Crystal & Case & Functional & Remark & Core-level C 1s binding energy (from the vacuum level of the adsorbate-free surface, calibrated to one measured line) [eV] \\
\hline
adsorbate-free wurtzite-type ZnO(10-10) & C atom (in C5HF6O2; bonded to H and 2 C) of reacted hexafluoroacetylacetone (enol) (split into C5HF6O2 (on Zn) and H (on O)), θ = 0.75 nm⁻² & PBEsol ΔSCF on r2SCAN+rVV10 geometries & its lab check passed, but had no case like this; other products may be lower & 289.87 \\